Crystal, System, Method, Remark, Segregation energy relative to the same defect in bulk TiSi2 (negative = favourable) [eV]
diffusion of the pair of substitutional Zn and a vacancy on Si sites along the (131) twin boundary in C54 TiSi2, with a the shortest axis and c the longest, PBEsol, not checked against measurements, -1.67